Simulation summary

crystal & system & theory & remark & result \\
\hline
first intermediate in the aqueous cleavage of the Si-Ge bond of SiH(GeH$_{3}$)(OH)-GeH$_{3}$ (a cluster model of SiGe) by HF$_{2}$⁻ with NH$_{4}$⁺ & 3 further explicit waters, etchant at 1 mol/L, its parts already together, associative path; at this point: adduct & B3LYP-D4/C-PCM & - & Si-Ge distance (bond to the leaving group) 2.560 Å; Si-F distance (new bond) 1.788 Å; angle between the new bond and the bond to the leaving group 176 degrees \\
isolated Mn adatom on the bare InP(110) surface & - & DFT (PBEsol) & the same calculation in r2SCAN+rVV10 missed its lab check on barriers; the adatom is metastable, as it's lower once it enters or rearranges the surface; it may sink or react before it hops & hopping diffusion barrier in the second easiest direction 1.270 eV \\
pristine cobalt (0001) substrate & surface Co atom (bonded to 9 Co, and to Cl and Mo of the adsorbate; 0.1 Å above the adsorbate-free surface's top heavy atom; one of 2 alike) beside intact adsorbed MoOCl4, adsorbate coverage of 1.19 per nm² & PBEsol ΔSCF on r2SCAN+rVV10 geometries & its lab check passed, but had no case like this; its calibration, in a metal, may not carry over; at best metastable, as a reacted form is lower; about the mean of a spin-split line & core-level Co 2p3/2 binding energy (from the Fermi level, calibrated to one measured line) 778.12 eV \\
HfO$_{2}$/SiO$_{2}$/(001) Si heterostructure & O atom (bonded to 4 Hf at 2.06 to 2.56 Å; 1.1 Å from the defect's centre; 1.9 Å into the amorphous HfO2 from the SiO2/HfO2 interface nearest the channel's upper face) at an O vacancy (charge +2; 1.6 Å into the amorphous HfO2 from the SiO2/HfO2 interface nearest the channel's upper face) in a stack & HSE06 ΔSCF & atoms' shifts narrowly missed their lab check; one small model of the interface; includes a wider rearrangement of the stack; atoms move off their sites; the defect has rebonded away from its first site; a final state kept from drawing electrons into an empty level & core-level O 1s binding-energy shift (relative to the same atom without the defect) 0.77 eV \\